First-principles data

With HSE06, we obtain for a substitutional Hg impurity (HgGe) in diamond-cubic Ge (global-minimum configuration found for each charge state) a change in charged-state formation energy at E_F = VBM, q = -1, hydrostatic ΔV/V = -1.5% of 74 meV, a change in charged-state formation energy at E_F = VBM, q = -1, hydrostatic ΔV/V = +1.5% of -74 meV, a change in defect formation energy at -2% biaxial strain in the (001) plane, most favorable orientation, charge state -1, Fermi level at the VBM of -52 meV, a change in defect formation energy at +2% biaxial strain in the (001) plane, most favorable orientation, charge state -1, Fermi level at the VBM of -402 meV, a change in defect formation energy at -1% strain under uniaxial stress along [110] for charge state -1, most favorable orientation, Fermi level at the VBM of -88 meV and a change in defect formation energy at +1% strain under uniaxial stress along [110] for charge state -1, most favorable orientation, Fermi level at the VBM of -101 meV. With HSE06, we obtain for a defect pair of N incorporated on the O sublattice and In incorporated on the Hf sublattice (NO–InHf) in monoclinic HfO₂ (P2₁/c) (global-minimum configuration found for each charge state) (remark: not checked against measurements) a change in charged-state formation energy at E_F = VBM, q = +4, hydrostatic ΔV/V = -1.5% of 250 meV, a change in charged-state formation energy at E_F = VBM, q = +4, hydrostatic ΔV/V = +1.5% of -295 meV, a change in defect formation energy at -2% biaxial strain in the (001) plane for charge state +4, with the Fermi level at the VBM of -21 meV, a change in defect formation energy at +2% biaxial strain in the (001) plane for charge state +4, with the Fermi level at the VBM of -345 meV, a ΔE^f (q = +4, E_F = E_v, σ ∥ [100], ε = -1%) of 10 meV and a ΔE^f (q = +4, E_F = E_v, σ ∥ [100], ε = +1%) of -23 meV.